Calculated properties

| compound | functional | remark | result |
|---|---|---|---|
| grain-boundary diffusion of Cu along the (10-13)[1-210] symmetric tilt boundary of hcp Ru | RPBE | the same calculation in r2SCAN missed its lab check | E(substitutional Cu) − E(most stable Cu state there) 0.00 eV; ΔE(Cu_Ru–V_Ru) vs. the lowest-energy Cu configuration there 1.77 eV |
| diffusion of Cu along the Σ9 (221)[1-10] symmetric tilt grain boundary of fcc Al | DFT-r2SCAN | this method missed its lab check | E(substitutional Cu) − E(most stable Cu state there) 0.15 eV; ΔE(Cu_Al–V_Al) vs. the lowest-energy Cu configuration there 0.52 eV; relative energy of the Cu interstitial or interstitialcy, referenced to the most stable Cu state there 0.00 eV |